Computed values

crystal & symmetry & system & method & result \\
\hline
WS2 (tungsten disulphide) & - & ultrathin sheet, bilayer, one layer rotated by 180°, S directly above W & PBE+D3(BJ) & electron affinity χ 3.91 eV \\
Ga2NP & P3m1, #156 & - & DFT (r2SCAN) & density of states N(E) averaged over approximately E_F ± 0.4 eV 0.061 states/eV per atom \\
SSe2TeZn4 & P3m1, #156 & 3:3 superlattice & PET-MAD-S 1.6 (machine-learned potential) & E_f -0.80 eV atom⁻¹ \\
TiZr & P-6m2, #187 & 1:1 superlattice & revPBE & volume 20.9 A^3/atom \\
Ag2Cu4NiPt & P4/mmm, #123 & 1:1 superlattice & EAM (force field) & volume 13.6 A^3/atom \\
MoTe2 (molybdenum ditelluride) & - & ultrathin sheet, bilayer, one layer rotated by 180°, Te directly above Te & HSEsol & computed energy band gap 1.56 eV \\
Co2Ni2PdPt & P3m1, #156 & 1:1 superlattice & PET-OMat-S (machine-learned potential) & volume 12.7 A^3/atom \\
MoNbSe4 & P-6m2, #187 & - & PBE+D3(BJ) & E_f -0.75 eV atom⁻¹ \\